Simulation summary

Crystal  Space group  System  Theory  Result
molybdenum vanadium sulfide Mo3VS8  P-6m2  Br on the S site (site 2 of 4), 12.5% Br doping  PBE+D3(BJ)  lattice parameter a 3.161 Å; c-axis lattice parameter 24.30 Å; average distance from the dopant site to its 3 nearest neighbors 2.506 Å; relative change in volume per atom 2.676 %
Mg2GeSiN4  P21  -  PET-OMat-S (machine-learned potential)  θ_D from the mean sound velocity 743.0 K